Simulation summary

the copper gold telluride Cu2AuTe6 in P-31m was studied in DFT-PBEsol, where its calculated band gap equals 0.00 eV.
Within HSE12, the Ti-Nb-W-Ag compound Ti3NbW2Ag2 in Pmm2 (at a pressure of 3 GPa) is found to have a calculated band gap of 0.00 eV.
Within vdW-DF-C09, Mg2CoPN4 in I-42m is found to have a largest spin moment on one atom of 2.349 μB.
ordered SnS0.4Se0.4Te0.2 in R3m (under biaxial strain of +1.6% in the (10-10) plane, other dimensions fixed) was studied in hybrid DFT (HSE06), where its calculated band gap equals 0.34 eV.